DFT results

Compound, Symmetry, expt., Method, Result
aluminum vanadium oxide (Al₃VO₆), P-1, -, r2SCAN+U, density 4.23 g/cm³; energy above competing phases 26 meV/atom
neodymium nickel germanide (NdNiGe), I4₁md, -, DFT (PBEsol), density 7.80 g/cm³; states at Fermi level 0.77 per eV per atom
BaNb₂CO₃, I4/mmm, -, DFT (r2SCAN), density 6.45 g/cm³; energy above competing phases 209 meV/atom; cohesive energy 6.65 eV/atom; states at Fermi level 0.21 per eV per atom
ArHgXe₃₄, P-6m2, -, rev-vdW-DF2, density 3.66 g/cm³; energy above competing phases 8 meV/atom
RaGe4O9, P-6c2, -, DFT (r2SCAN), density 5.43 g/cm³; energy above competing phases 17 meV/atom; cohesive energy 5.10 eV/atom
Ti₂CO, I4₁/amd, -, DFT (r2SCAN), density 5.16 g/cm³; cohesive energy 6.89 eV/atom; states at Fermi level 0.375 per eV per atom
barium germanide (BaGe), Cmcm, -, r2SCAN+rVV10, density 5.38 g/cm³; energy above competing phases -34 meV/atom; cohesive energy 3.89 eV/atom; states at Fermi level 0.24 per eV per atom
Sc₂Ta₃Hg₂GaB₁₀, P3m1, -, DFT (r2SCAN), density 9.74 g/cm³; energy above competing phases 157 meV/atom; cohesive energy 6.03 eV/atom; states at Fermi level 0.29 per eV per atom
hexagonal ZnTiO₃, -, density 5.16 g/cm³, r2SCAN+U, density 5.18 g/cm³; energy above competing phases 11 meV/atom
ThPtSi, I41md, -, DFT (r2SCAN), density 11.80 g/cm³; energy above competing phases -59 meV/atom; cohesive energy 6.69 eV/atom; states at Fermi level 0.71 per eV per atom
Sr-Ni-Al compound SrNi₇Al₈, R3m, -, DFT (r2SCAN), density 5.17 g/cm³; cohesive energy 4.52 eV/atom; states at Fermi level 0.48 per eV per atom
LiAg3Ti2O6, C2/m, -, DFT (r2SCAN), density 5.94 g/cm³; energy above competing phases -46 meV/atom; cohesive energy 5.12 eV/atom
Pb₃Bi₂₄HfTe₁₂Se₁₂S₄, Cm, -, DFT (r2SCAN), density 7.65 g/cm³; energy above competing phases 53 meV/atom; cohesive energy 2.85 eV/atom; states at Fermi level 0.20 per eV per atom
CuPN₂, I-42d, -, r2SCAN+rVV10, density 5.36 g/cm³; energy above competing phases -14 meV/atom; cohesive energy 4.64 eV/atom
pyrite-type RhTe₂, -, "density 8.89 g/cm³ (pyrite, polycrystal, X-ray density from lattice parameter)", r2SCAN+rVV10, density 8.78 g/cm³; energy above competing phases 25 meV/atom; cohesive energy 4.06 eV/atom; states at Fermi level 0.65 per eV per atom
Ca-Pt-Cu-Zn compound CaPt₁₀Cu₁₈Zn₃, P4/mmm, -, DFT (r2SCAN), density 12.97 g/cm³; energy above competing phases 102 meV/atom; cohesive energy 4.39 eV/atom; states at Fermi level 0.34 per eV per atom